First-principles data

Compound; Symmetry; Functional; Remark; Energy relative to the composition-weighted average of NbC and WC in their Fm-3m forms [meV atom⁻¹]
NbW7C8; Fm-3m, #225; LAK; doubtful: it includes the strain energy of another functional's geometry; -6.004